Simulation summary

Calculations on Cr1 H4 Na1 (space group P21) with a study of an altermagnet's splitting in HSE06 (with r2SCAN's k-mesh correction) yield a mean altermagnetic splitting in HSE06 of 0.072 eV.
Calculations on bismuth manganese trioxide (space group R-3) (transition: Curie) with r2SCAN+U fit to orders, mean field yield a mean-field Curie temperature by the fit to orders of 589 K.